DFT results

Formula  System  Functional  Remark  Result
HCHO(ad) → CH2(ad) + O(ad) on EtCp/Rh(111) (EtCp precoverage 1.9 × 10¹⁴ cm⁻²)  supercell area of 1.57 nm²  r2SCAN+rVV10//rev-vdW-DF2  not checked against measurements; the slab's lower magnetic state isn't used  reaction energy with each species adsorbed separately -0.23 eV
[Pt(C2H7NO)2]2+ (solvent: water)  square planar, singlet, ligand bound by 2 alcohol OH and 2 amine N, protonated at coordinated alcohol O ×2; ligand, in any protonation state: ethanolamine  ωB97M-V/SMD//B3LYP-D4 with no outer waters  -  Pt-N(amine) bond order (Wiberg) 0.51; WBO for the Pt–alcohol OH bond of the ligand 0.30